Q: What does rev-vdW-DF2 give for the reaction Rh(acac)(CO)2* → Rh(CO)2* + acac* on Rh(111) precovered with 15.9 Zn per nm² (1.57 nm² cell, acac: acetylacetonate) (remark: the saddle is mainly another motion than the bond's breaking)?
A: The Rh-O distance in the transition state (breaking bond) is 2.24 Å, the magnitude of the transition state's imaginary frequency (rigid slab) is 57 cm-1, the net Bader charge on the adsorbate in the transition state is -0.84 e and the zero-point correction to the forward barrier is -0.09 eV.